[DFT-PBEsol] ZrTi2MoN4 in R3m, no. 160: V/N = 10.0 Å3/atom
[DFT (LDA)] ZrSe2 in P-3m1, no. 164: V/N = 23.7 Å3/atom
[MACE-MPA-0 (machine-learned potential)] Sn2Ge5Si5 in Pm, no. 6: V/N = 23.9 Å3/atom
[EAM (force field)] FePt2Ni9 in P4/mmm, +3% biaxial strain in the (110) plane: V/N = 11.7 Å3/atom
[DFT-r2SCAN] In5P2As3 in Imm2, +1.5% biaxial strain in the (010) plane: V/N = 27.9 Å3/atom
[rSCAN] ordered Sn0.5Si0.5O2 in Cmmm, no. 65: V/N = 9.8 Å3/atom
[DFT-PBEsol] ordered Si0.5Sn0.5 in Cm, no. 8, -1% uniaxial strain along [010]: V/N = 26.4 Å3/atom
[rev-vdW-DF2] ordered Sn0.125Ge0.25Si0.625 in P3m1, no. 156, -1.6% biaxial strain in the (0001) plane: V/N = 22.2 Å3/atom